Simulation summary

Task: estimate the r²SCAN result for orthorhombic Cu2GaSiPS3 [Pmn2_1].
Answer: modulus of elasticity in shear 42 GPa and E 109 GPa

Task: estimate the r²SCAN result for tetragonal ordered Hg0.5Cd0.5S [P-4m2].
Answer: modulus of elasticity in shear 16 GPa and E 43 GPa

Task: estimate the r²SCAN result for orthorhombic LuSnGe [Cmcm].
Answer: modulus of elasticity in shear 47.2 GPa and E 117 GPa

Task: estimate the r²SCAN+U result for orthorhombic Mn2(SO4)3 [P2_12_12_1].
Answer: modulus of elasticity in shear 32.3 GPa and E 76 GPa